Formula, Case, Method, Remark, QCC C_Q for Zn-67 [MHz], Electric field gradient asymmetry parameter
amorphous gallium-zinc oxide (1:5 Ga:Zn), "Zn atom (bonded to 4 O; 3.19 Å from the defect) at an O vacancy holding two H (charge 0; as two H on metals; the missing O was bonded to 1 Ga and 3 Zn; nearest metals Ga at 1.8 Å, Zn at 2.0 Å, Zn at 2.7 Å, Zn at 2.8 Å and Zn at 3.1 Å)", r²SCAN, such values missed their lab check; a learned potential made the glass, 16.3, 0.84